[DD-PBE0 on HSE06 geometries] 4H-silicon carbide in P6_3mc, hexagonal, Sc-B pair (ScSi–BC), 4H polytype, charge -1, spin 1/2, on the hexagonal site of C and the quasi-cubic site of Si, about Cs symmetry, nucleus: Sc with 3 C at 2.11 to 2.15 Å and 1 B at 2.15 Å, part of the defect, 2.15 Å from the atom with the most spin: net unpaired spin inside the atomic Voronoi polyhedron = 0.199 electrons
[DD-PBE0 on HSE06 geometries] bixbyite yttrium oxide, Si-N pair (SiY–NO), charge -1, spin 1/2, on the Y site with 6 O at a mean 2.28 Å, about C1 symmetry, nucleus: Y with 6 O at 2.19 to 2.62 Å, with the most spin (remark: this charge is never the stable one): net unpaired spin inside the atomic Voronoi polyhedron = 0.232 electrons
[r2SCAN on HSE06 geometries] α-quartz silica, Cd incorporated on the Si sublattice (CdSi), charge -1, spin 1/2, about C1 symmetry, nucleus: Si with 4 O at 1.57 to 1.64 Å, 4.13 Å from the atom with the most spin: net unpaired spin inside the atomic Voronoi polyhedron = 0.001 electrons
[HSE06] magnesium oxide (MgO) in Fm-3m, cubic, Ti-F pair (TiMg–FO), charge 0, spin 3/2, about Cs symmetry, nucleus: F with 3 Mg at 2.00 to 2.04 Å and 1 Ti at 2.28 Å, part of the defect, 2.28 Å from the atom with the most spin: net unpaired spin inside the atomic Voronoi polyhedron = 0.117 electrons, l = 0 projected spin population in the atom's PAW sphere = 0.006 electrons, p-projected spin magnetization within the atom's PAW sphere = 0.025 electrons
[HSE06] monoclinic hafnium oxide in P2_1/c, monoclinic, Zr-Ta pair (ZrHf–TaHf), charge -1, spin 1, about C1 symmetry, nucleus: Hf with 7 O at 2.06 to 2.25 Å, 3.39 Å from the atom with the most spin: net unpaired spin inside the atomic Voronoi polyhedron = 0.013 electrons, l = 0 projected spin population in the atom's PAW sphere = 0.001 electrons, d-projected spin magnetization within the atom's PAW sphere = 0.011 electrons
[HSE06] zinc-blende gallium phosphide, O-Cd pair (OP–CdGa), charge -1, spin 1/2, about C3v symmetry, nucleus: P with 4 Ga at 2.36 to 2.38 Å, 6.08 Å from the atom with the most spin, mean of 6 alike (remark: this charge is never the stable one; probably depends on the cell's size): net unpaired spin inside the atomic Voronoi polyhedron = 0.009 electrons, l = 0 projected spin population in the atom's PAW sphere = 0.003 electrons, p-projected spin magnetization within the atom's PAW sphere = 0.002 electrons
[HSE06] zinc-blende Si0.5Ge0.5, vacancy-Ga pair (VSi–GaSi), an ordered alloy, charge 0, spin 1/2, about C1 symmetry, nucleus: Si with 4 Ge at 2.38 to 2.40 Å, 2.4 Å from the atom with the most spin: net unpaired spin inside the atomic Voronoi polyhedron = 0.042 electrons, l = 0 projected spin population in the atom's PAW sphere = 0.001 electrons, p-projected spin magnetization within the atom's PAW sphere = 0.010 electrons, d-projected spin magnetization within the atom's PAW sphere = 0.004 electrons
[PBEsol on HSE06 geometries] ZB gallium arsenide, Pt incorporated on the Ga sublattice (PtGa), charge -2, spin 1/2, about Cs symmetry, nucleus: Ga with 4 As at 2.44 to 2.48 Å, 4.02 Å from the atom with the most spin, mean of 2 alike: net unpaired spin inside the atomic Voronoi polyhedron = 0.020 electrons
[r2SCAN on HSE06 geometries] carbon (C) in Fd-3m, cubic, substitutional Pd atom (PdC), charge 0, spin 1, about C3v symmetry, nucleus: C with 4 C at 1.51 to 1.56 Å and 1 Pd at 2.49 Å, 2.49 Å from the atom with the most spin, mean of 3 alike: net unpaired spin inside the atomic Voronoi polyhedron = -0.005 electrons
[r2SCAN on HSE06 geometries] monoclinic zirconia in P2_1/c, monoclinic, Nb-N pair (NbZr–NO), charge -1, spin 1/2, on the O site with 4 Zr at a mean 2.21 Å, about C1 symmetry, nucleus: Zr with 6 O at 2.07 to 2.31 Å and 1 N at 2.19 Å, 3.34 Å from the atom with the most spin: net unpaired spin inside the atomic Voronoi polyhedron = 0.019 electrons
[r2SCAN on HSE06 geometries] diamond cubic silicon in Fd-3m, cubic, Mn-Ga pair (Mn(i)–Ga(Si)), charge 0, spin 2, about Cs symmetry, nucleus: Si with 4 Si at 2.33 to 2.42 Å and 1 Mn at 2.49 Å, 2.49 Å from the atom with the most spin, mean of 2 alike: net unpaired spin inside the atomic Voronoi polyhedron = 0.050 electrons
[HSE06] HfZrO4 in Pc, W on Hf's site next to Y on Hf's site, polar orthorhombic phase, Hf and Zr in alternate (001) planes, charge -1, spin 1, about C1 symmetry, nucleus: Hf with 7 O at 2.05 to 2.25 Å, 3.53 Å from the atom with the most spin: net unpaired spin inside the atomic Voronoi polyhedron = 0.002 electrons, d-projected spin magnetization within the atom's PAW sphere = 0.001 electrons
[HSE06] HfSiO4 in I41/amd, N on O's site next to N on O's site, charge +1, spin 1/2, about C1 symmetry, nucleus: Hf with 7 O at 2.09 to 2.28 Å and 1 N at 2.39 Å, 3.27 Å from the atom with the most spin (remark: a lower, rearranged state exists): net unpaired spin inside the atomic Voronoi polyhedron = 0.028 electrons, l = 0 projected spin population in the atom's PAW sphere = 0.001 electrons, p-projected spin magnetization within the atom's PAW sphere = 0.003 electrons, d-projected spin magnetization within the atom's PAW sphere = 0.019 electrons
[DD-PBE0 on HSE06 geometries] zinc-blende indium phosphide, Na incorporated on the In sublattice (NaIn), charge -1, spin 1/2, about C3v symmetry, nucleus: In with 4 P at 2.55 to 2.56 Å, 4.52 Å from the atom with the most spin, mean of 3 alike: net unpaired spin inside the atomic Voronoi polyhedron = -0.001 electrons
[DD-PBE0 on HSE06 geometries] β-silicon nitride, Mg-Hf pair (MgSi–HfSi), charge -1, spin 1/2, about Cs symmetry, nucleus: Hf with 5 N at 1.98 to 2.64 Å, part of the defect, 1.98 Å from the atom with the most spin: net unpaired spin inside the atomic Voronoi polyhedron = -0.005 electrons
[r2SCAN on HSE06 geometries] rutile tin dioxide in P4_2/mnm, tetragonal, Zn-Sb pair (ZnSn–SbSn), charge +1, spin 1, about C1 symmetry, nucleus: Sn with 6 O at 2.03 to 2.08 Å, 4.68 Å from the atom with the most spin: net unpaired spin inside the atomic Voronoi polyhedron = -0.001 electrons